First-principles data

We ran DD-RSH-CAM on a C atom occupying an O lattice site (C_O) in β-antimony tetroxide [C2/c, #15] (site 8f at 0.19 0.45 0.68) and found that its acceptor ionization energy (0/-1) is 2.31 eV, its charge-state transition level (0/-1) under the CBM is 1.93 eV, its charge-state transition level (-1/-2) referenced to the VBM is 2.64 eV and its charge-state transition level (-1/-2) under the CBM is 1.60 eV.
We ran r2SCAN+rVV10 with HSE06 band edges on Y on Th's site in BaThBr6 [Pmma] (remark: further charges may be stable) and found that its acceptor ionization energy (0/-1) is 0.99 eV and its charge-state transition level (0/-1) under the CBM is 3.01 eV.
We ran r2SCAN+rVV10 with HSE06 band edges on an Al atom occupying a Ge lattice site (Al_Ge) in chalcopyrite cadmium germanium arsenide and found that its acceptor ionization energy (0/-1) is 0.01 eV and its charge-state transition level (0/-1) under the CBM is 0.51 eV.
When a Be atom occupying a Si lattice site next to a Ge atom occupying a Si lattice site (Be_Si–Ge_Si) in 4H-silicon carbide is calculated with HSE06 (remark: Be_Si–Ge_Si(+1) may not be converged; at or just beyond a band edge in HSE06), the charge-state transition level (+1/0) referenced to the VBM is -0.08 eV and the donor ionization energy (+1/0) is 3.22 eV.
We ran HSE06 on a H interstitial (H_i) in rock-salt strontium telluride and found that its charge-state transition level (+1/-1) referenced to the VBM is 1.28 eV and its charge-state transition level (+1/-1) under the CBM is 1.17 eV.
We ran r2SCAN+rVV10 with HSE06 band edges on a N atom occupying a Te lattice site (N_Te) in Cd4S2SeTe [I-42m, #121] and found that its acceptor ionization energy (0/-1) is 0.09 eV and its charge-state transition level (0/-1) under the CBM is 1.50 eV.
When a H interstitial (H_i) in Ga2GeTe [I-42d, #122] is calculated with r2SCAN+rVV10 with HSE06 band edges, the charge-state transition level (+1/-1) referenced to the VBM is 0.50 eV and the charge-state transition level (+1/-1) under the CBM is 0.63 eV.
We ran PBE0 on Li on Ga's site next to Li on Ga's site in β-Ga2O3 [C2/m] (remark: the host may rearrange around Li_Ga–Li_Ga(+2); the host may rearrange around Li_Ga–Li_Ga(+1)) and found that its charge-state transition level (+2/+1) referenced to the VBM is 1.19 eV.
We ran HSE06 on a Li atom occupying a Sr lattice site (Li_Sr) in strontium orthogermanate (Sr2GeO4) [Pna21, #33] (site 4a at 0.2 0.71 0.14) and found that its charge-state transition level (+1/-1) referenced to the VBM is 0.96 eV and its charge-state transition level (+1/-1) under the CBM is 4.51 eV.
We ran HSE06 on a N atom occupying an O lattice site (N_O) in sodalite-type tetracalcium trialuminate (site 24g at 0.14 0.14 0.41) and found that its acceptor ionization energy (0/-1) is 3.47 eV and its charge-state transition level (0/-1) under the CBM is 2.09 eV.
When an O atom occupying a Sb lattice site (O_Sb) in KSb [P21/c, #14] (site 4e at 0.32 0.6 0.29) is calculated with DD-RSH-CAM, the charge-state transition level (+1/0) referenced to the VBM is 0.62 eV, the donor ionization energy (+1/0) is 0.86 eV, the acceptor ionization energy (0/-1) is 0.81 eV and the charge-state transition level (0/-1) under the CBM is 0.67 eV.
We ran HSE06 on a Li atom occupying a Zn lattice site (Li_Zn) in ilmenite-type zinc metastannate (remark: further charges may be stable) and found that its acceptor ionization energy (0/-1) is 0.64 eV and its charge-state transition level (0/-1) under the CBM is 2.71 eV.